Computed values

Formula, Symmetry, Case, Method, Remark, ΔE_f [eV]
tetragonal Cu2SiTe4, I-42m, "neutral Cu vacancy defect (VCu), 35-atom supercell, referenced to the pure elements", vdW-DF3-opt1, doubtful: it includes the strain energy of another functional's geometry, 0.74
Cd4SnS4Se, R3m, "neutral Cd vacancy (site 1 of 4), 30-atom cell, from the pure elements", vdW-DF-cx, doubtful: it includes the strain energy of another functional's geometry, 1.22
tetragonal TiAlN2, I-42d, "neutral Ti antisite on the Al site (TiAl), 32-atom supercell, referenced to the pure elements", HSE06, doubtful: it includes the strain energy of another functional's geometry, -1.40
cubic YScZnIn, F-43m, "neutral Y antisite on the Zn site (YZn), 32-atom supercell, referenced to the pure elements", HSE06, doubtful: it includes the strain energy of another functional's geometry, 1.48
triclinic PbSnS2, P-1, "neutral Pb vacancy defect (VPb), 32-atom supercell, referenced to the pure elements", vdW-DF-cx, doubtful: it includes the strain energy of another functional's geometry, 2.20
BaAu2Ga2, I4/mmm, "neutral Ga vacancy, 25-atom cell, from the pure elements", MACE-MPA-0 (machine-learned potential), -, 0.76
trigonal B6P2AsSb3, P3m1, "neutral P antisite on the As site (PAs), 48-atom supercell, referenced to the pure elements", SOGGA, doubtful: it includes the strain energy of another functional's geometry, -0.45
BaPtZn4, Pmma, "neutral Ba vacancy, 24-atom cell, from the pure elements", optPBE-vdW, doubtful: it includes the strain energy of another functional's geometry, 2.60
NaLaHf2O6, Imm2, "neutral F interstitial, 30-atom cell, from the pure elements", HSE06, -, -0.44
trigonal La3Se2S, P-3m1, "neutral Kr interstitial (Kr_i), 24-atom supercell, referenced to the pure elements", r2SCAN, -, 6.05
hexagonal CaMg6In4, P-6m2, "neutral Mg vacancy defect (VMg) (11-fold site), 33-atom supercell, referenced to the pure elements", PET-OMat-S (machine-learned potential), "doubtful: the cells may differ in a second way, such as a distortion that only some of them made, so their differences needn't come from the stated change", 0.80
Ga3AlP3As, Pmm2, "neutral As vacancy, 32-atom cell, from the pure elements", SCAN, doubtful: it includes the strain energy of another functional's geometry, 3.66